Calculated properties

According to r²SCAN+rVV10, a free-standing (100) film of 6 cation layers cut from polar orthorhombic (Pca21) HfO2 (polar axis c, 1×2 cell, bare, doped with 1 Ca for Hf and 1 O vacancy per 51 Å² cell, dopants in the outermost cation layer) (remark: this method missed its lab check; the doped film is only metastable; the doped film is only metastable with the dopants in the middle; includes a rearrangement of a face with the dopants in the middle) has an E_seg of Ca from mid-film, negative = favorable of -1.561 eV per Ca.